Calculated properties

[DFT-r2SCAN] SrBaO4 [#59], (2,2) superlattice: mean distance from Sr to its 10 nearest neighbours = 2.630 Å